Computed values

[a collision-limit estimate on CCSD(T)//PBE0-D3(BJ)] gas-phase reaction MgCp(OH) → MgCp + OH (remark: not checked against measurements): upper bound on log10(k∞/s⁻¹) at 200 °C = -33.9, upper bound on log10(k∞/s⁻¹) at 300 °C = -25.2, upper bound on log10(k∞/s⁻¹) at 400 °C = -19.0
[RPBE + a Boltzmann size-effect model] D022 TaPd3 (space group I4/mmm), averaged over orientations, single crystal with fully diffuse surfaces (remark: not checked against measurements; its bulk resistivity comes from a calculation that missed its lab check): ρ_film (5 nm, 295 K) = 26.0 μΩ-cm, ρ_film (10 nm, 295 K) = 18.9 μΩ-cm, ρ_film (20 nm, 295 K) = 14.9 μΩ-cm, ρ_film (50 nm, 295 K) = 12.5 μΩ-cm
[HSE06 on r2SCAN geometries] InGaZnO4 (amorphous, low density, 5.53 g/cm³), In atom (bonded to 6 O at 2.10 to 2.28 Å), defect-free, quenched sample 3 (remark: such values missed their lab check, which had only other elements; a learned potential made the glass): ¹¹⁵In NQCC (C_Q) = 78 MHz
[DD-PBE0 on HSE06 geometries] zinc blende indium(III) phosphide (space group F-43m), O substitutional on P (O_P), charge 0, spin 1/2, about Td symmetry, nucleus: P with 4 In at 2.56 to 2.57 Å, 8.32 Å from the atom with the most spin, mean of 12 alike (remark: the isotropic part lacks core polarization): isotropic ³¹P hyperfine coupling constant = 24.6 MHz, ³¹P anisotropic hyperfine coupling constant b (A∥ = a + 2b) = 1.78 MHz
[r2SCAN+rVV10] polar orthorhombic (Pca21) Hf0.5Zr0.5O2 with Er on 12.5% of the cation sites and compensating vacancies on 3.12% of the O sites, stress-free, one quasi-random Hf14Zr14Er4O62 cell, single domain, axis 1 the long one and 3 along the polarization as counted from fluorite (remark: not checked against measurements): C44 = 74 GPa, C55 = 64 GPa, C66 = 100 GPa
[r2SCAN meta-GGA] grain boundary diffusion of Al along the Σ5 (310)[001] symmetric tilt grain boundary in fcc Cu (remark: this method missed its lab check; may depend on the cell's width): energy barrier for Al interstitial or interstitialcy migration along [1-30] = 0.84 eV
[vdW-DF2] SiH2(NHtBu)2 adsorbed on Ru(0001), with a quarter layer of O in hcp hollows (2×2), coverage 0.57 per nm², intact (remark: not checked against measurements; at best metastable, as a reacted form is lower in r2SCAN+rVV10): adsorption energy E_ads (negative = exothermic) = -1.28 eV
[HSE06 hybrid DFT] alpha-aluminium oxide, C substitutional on Al (C_Al), charge 0, spin 1/2, about C3 symmetry, nucleus: Al with 6 O at 1.83 to 2.12 Å, 3.17 Å from the atom with the most spin, mean of 3 alike: quadrupole coupling constant C_Q(²⁷Al) = 4.93 MHz, quadrupole asymmetry parameter = 0.45, Voronoi spin population of the atom = 0.006 electrons, integrated s spin density inside the atomic PAW sphere = 0.002 electrons, N_p↑ − N_p↓ in the atom's PAW sphere = 0.002 electrons, d-orbital spin population in the atom's PAW sphere = 0.001 electrons